Computed values

formula, space group, theory, DOS near EF (about ±0.2 eV) [states/eV per atom]
TiRuAl4, No. 38, rMS-RPBEl, 0.446